First-principles data

Formula, Space group, System, Functional, Longest center-to-vertex distance in the Cl coordination polyhedron [Å], (001) out-of-plane strain [%]
MnCl₂ (manganese(II) chloride), C2/m, -3.6% biaxial strain in the (001) plane, rVV10, 2.526, 2.887